First-principles data

Q: What does DFT (r2SCAN) give for the Ca5Si2N6 (001) surface (C2/m, no. 12) (terminated by a half layer of Ca over Si) (remark: The ionisation energy lies outside the usual range, so it may be wrong)?
A: The surface energy is 1.56 J/m².

Q: What does r2SCAN+rVV10 give for the (0001) surface of graphite (C) (P63/mmc) (ending in C over C)?
A: The surface energy is 0.21 J/m².
Experimentally, it has a surface energy of 0.11 J/m² (graphite, (0001) face, basal plane, approximate).

Q: What does DFT (r2SCAN) give for the PbAlO4B (101) surface (Pnma, no. 62) (terminated by O over B, Pb, 2 O, Pb and O)?
A: The surface energy is 0.80 J/m².

Task: estimate the r2SCAN+rVV10 result for the BiLa3Se6 (110) surface (Cmc21, no. 36) (terminated by Se over La).
Answer: surface energy 0.59 J/m²

Q: What does r2SCAN+U give for the MnCaF5 (11-2) surface (C2/c, no. 15) (terminated by F over F and F)?
A: The surface energy is 0.39 J/m².

Q: What does r2SCAN+rVV10 give for the Ga4SbAs3 (100) surface (P-43m, no. 215) (terminated by a half layer of As over 2 Ga)?
A: The surface energy is 1.08 J/m².

Q: What does DFT (r2SCAN) give for the (010) surface of Ba2RuF8 (C2/m) (ending in 2 F over Ba2RuF4)?
A: The surface energy is 0.23 J/m².

Task: estimate the DFT (r2SCAN) result for the Co3HfB2 (10-11) surface (P6/mmm, no. 191) (terminated by a half layer of Co over B).
Answer: surface energy 3.10 J/m²

Task: estimate the DFT (r2SCAN) result for the (10-1) surface of Ba2P6O17 (P21) (ending in O (out of BaO) over half a plane of O, half a plane of O, P, O, Ba (out of BaO) and O).
Answer: surface energy 0.67 J/m²

Task: estimate the DFT (r2SCAN) result for the (10-10) surface of Zr5CuSn3 (P63/mcm) (ending in Sn over Zr).
Answer: surface energy 1.44 J/m²

Q: What does DFT (r2SCAN) give for the (112) surface of BaIn4 (I4/mmm) (ending in In over BaIn2)?
A: The surface energy is 0.50 J/m².

Task: estimate the DFT (r2SCAN) result for the Nb2S3 (10-1) surface (P21/m, no. 11) (terminated by S over S and S).
Answer: surface energy 0.24 J/m²

Task: estimate the DFT (r2SCAN) result for the CuAgS (001) surface (Pnma, no. 62) (terminated by Cu over Ag).
Answer: surface energy 0.46 J/m²

Q: What does DFT (r2SCAN) give for the AuCuCaSi2 (112) surface (I-4m2, no. 119) (terminated by Si over CaCuAu)?
A: The surface energy is 1.05 J/m².

Task: estimate the DFT (r2SCAN) result for the (001) surface of FeAl3 (P42/mnm) (ending in Al over FeAl).
Answer: surface energy 2.29 J/m²

Task: estimate the DFT (r2SCAN) result for the (10-10) surface of HfMoP (P-62m) (ending in Hf over P).
Answer: surface energy 2.38 J/m²

Task: estimate the r2SCAN+U result for the SrCo3P4O14 (100) surface (P21/c, no. 14) (terminated by O (out of PO) over a half layer of Sr, P (out of PO) and O).
Answer: surface energy 0.79 J/m²

Task: estimate the r2SCAN+rVV10 result for the SnBaS3 (112) surface (Pnma, no. 62) (terminated by a half layer of S over a half layer of S and 2 S).
Answer: surface energy 0.62 J/m²

Q: What does DFT (r2SCAN) give for the InNi2Nd2 (201) surface (P4/mbm, no. 127) (terminated by Ni over Nd)?
A: The surface energy is 1.04 J/m².

Task: estimate the r2SCAN+U result for the O3-FeNaO2 (10-17) surface (terminated by a half layer of Na over O).
Answer: surface energy 0.95 J/m²

Q: What does r2SCAN+U give for the MoTaO4 (010) surface (Cmmm, no. 65) (terminated by O over TaMoO2)?
A: The surface energy is 0.91 J/m².

Q: What does DFT (r2SCAN) give for the Nb3B4 (101) surface (Immm, no. 71) (terminated by B over Nb and B)?
A: The surface energy is 3.41 J/m².

Q: What does DFT (r2SCAN) give for the CuYSrSe2S (130) surface (Cmcm, no. 63) (terminated by Cu over SrS)?
A: The surface energy is 0.51 J/m².

Task: estimate the DFT (r2SCAN) result for the Ti3HfN4 (110) surface (Pm-3m, no. 221) (terminated by a half layer of Ti2N2 over HfTiN2).
Answer: surface energy 2.21 J/m²